DFT results

Task: estimate the hybrid DFT (HSE06) result for interstitial H near the interface of monoclinic HfO2(001) on amorphous SiO2 (1.6 Å into the amorphous SiO2 from interface 1, bonded to 1 O at charge +1, bonded to 1 Si at charge -1) (remark: one site in one model; shallow levels aren't counted; includes a wider rearrangement of the stack).
Answer: stable charge with the Fermi level at the VBM of monoclinic HfO2 1 e and stable charge with the Fermi level at the CBM of monoclinic HfO2 -1 e